{"compound": "NaBS₂O₈", "space_group": "P2/c", "method": "r²SCAN", "wavenumber of the highest-lying longitudinal polar phonon [cm-1]": 1422}
{"compound": "SnNi₄Zr", "space_group": "F-43m", "method": "r²SCAN", "vibrational free energy at 50 K [meV/atom]": 31, "vibrational free energy at 100 K [meV/atom]": 27, "vibrational free energy at 200 K [meV/atom]": 8, "vibrational free energy at 298 K [meV/atom]": -23, "vibrational free energy at 600 K [meV/atom]": -158, "vibrational free energy at 1000 K [meV/atom]": -396}